[DFT-r2SCAN] Li9WN5 in I-4: r2SCAN electronic dielectric constant = 4.58